crystal & system & theory & remark & activation energy (E$_a$) relative to the adsorbed reactant state [eV] & E$_{TS}$ − E(gas-phase reactant) [eV] & change in transition-state energy from the clean surface, with both energies relative to the gas [eV] \\
\hline
Ir(CH$_2$CHCH$_2$)$_3$* → Ir(CH$_2$CHCH$_2$)$_2$(CH$_2$CHCH)* + H* on Ir(211) already carrying 7.7 × 10¹⁴ NH/cm² & A = 1.82 nm² & r2SCAN+rVV10//rev-vdW-DF2 & the same calculation in rev-vdW-DF2 missed its lab check on clean surfaces' barriers; the layer rearranges into a higher form than its reference, and a lower one may exist & 0.19 & -2.41 & 3.74 \\